First-principles data

BaSrMgP2 [Cmc21], electrons by r2SCAN + spin-orbit coupling → peak thermoelectric power factor per relaxation time at 300 K 7.6 ×10¹⁰ W/(m K² s), peak thermoelectric power factor per relaxation time at 600 K 24 ×10¹⁰ W/(m K² s), peak thermoelectric power factor per relaxation time at 900 K 42 ×10¹⁰ W/(m K² s)
MgCdO<sub>2</sub> (magnesium cadmium oxide) [R-3m, #166], hole transport by HSE06 + spin-orbit coupling → peak thermoelectric power factor per relaxation time at 300 K 83 ×10¹⁰ W/(m K² s), peak thermoelectric power factor per relaxation time at 600 K 140 ×10¹⁰ W/(m K² s), peak thermoelectric power factor per relaxation time at 900 K 170 ×10¹⁰ W/(m K² s)